Simulation summary

Compound & Space group & Case & Functional & Remark & Result & lab value \\
\hline
rhombohedral MgNiO₂ & R-3m, No. 166 & +2.4% (0001) biaxial strain, out-of-plane dimension fixed & PW91 & doubtful & direction-averaged hole mass m_h (harmonic mean) 4.410 mₑ & - \\
monoclinic ScInGaN₃ & Cm, No. 8 & (100) plane strained biaxially by -0.8% & PBEsol & - & distance from Ga to its farthest first-shell neighbor 2.017 Å; strain along the (100) plane normal 0.762 % & - \\
ordered Sb₂S₀.₅Se₂.₅ & - & 2D sheet & PBE & doubtful: it includes the strain energy of another functional's geometry & formation energy per atom -0.23 eV per atom & - \\
trigonal K₂Sn₂PSb & P3m1, No. 156 & - & PBE & - & VRH shear modulus G 14.46 GPa; aggregate Young's modulus Y (VRH) 36.03 GPa; stiffness matrix element C11 48.09 GPa; stiffness matrix element C12 14.37 GPa; stiffness matrix element C13 13.89 GPa & - \\
Cd2SSe & P3m1 & +1% uniaxial strain along [11-20] & Stillinger-Weber (force field) & - & E_strained − E_unstrained 0.741 meV per atom; axial stress under uniaxial loading (tensile positive) 0.874 GPa & - \\
spinel Y₂CdS₄ & - & (001) plane strained biaxially by -3% & r2SCAN & - & static ε_r 12.9 & - \\
orthorhombic SrCaCr₂O₅ & Pmmm, No. 47 & - & PBE & not the ground state & DOS within ~0.2 eV of E_F 0.655 states/eV per atom; spin polarization around the Fermi energy 90.23 %; maximum spin magnetic moment on a single atom 2.104 μB & - \\
rhombohedral SiC (silicon carbide) & R-3m, No. 166 & uniaxially strained by +0.8% along [11-20] & PBE & - & lowest Γ-point phonon frequency excluding acoustic modes (imaginary reported as negative) 198.4 cm-1 & - \\
In2GaAl2N5 & R3m & - & LDA & - & V/N 12.4 Å3/atom & - \\
LaFe3B4O12 & R32 & - & PBEsol & not the ground state & calculated band gap 0.43 eV & - \\
PbZn4Se5 & Imm2 & - & LDA & - & formation energy per atom -0.54 eV per atom & - \\
marcasite-type osmium diantimonide & - & - & PBEsol & - & calculated band gap 0.33 eV & band gap 0.2 eV \\